{"compound": "palladium cluster (n = 5) on a bare TiN(111) substrate with an titanium-terminated surface", "system": "putative global minimum, unreacted with the surface", "method": "PBEsol", "remark": "the same calculation in r2SCAN+rVV10 missed its lab check; includes a change of the slab's own moment; a larger cell may hold a lower, longer shape; the program warned about an electronic state; the slab's magnetism may be an artefact", "binding energy per atom against isolated adatoms (positive if bound) [eV]": 0.22, "energy to detach one atom as an isolated adatom [eV]": 0.37}
{"compound": "Ru_3 cluster adsorbed on W(110)", "system": "putative global minimum, unreacted with the surface", "method": "r2SCAN+rVV10", "remark": "this method missed its lab check", "binding energy per atom against isolated adatoms (positive if bound) [eV]": 0.02, "energy to detach one atom as an isolated adatom [eV]": 0.20, "energy per atom relative to the bulk metal [eV]": 0.04, "binding energy per atom against free atoms (positive if bound) [eV]": 6.63}